First-principles data

C interstitial at the asymmetric 64° (8 -9 1 12)/(3 2 -5 -18) grain boundary in hcp Ru, site ranked 55 of 106 from the most stable by a learned potential, 0.8 solute atoms per nm² by DFT (r2SCAN) (remark: not checked against measurements) → segregation energy, E<sub>seg</sub> = E(segregated) − E(most stable site in bulk Ru) -0.75 eV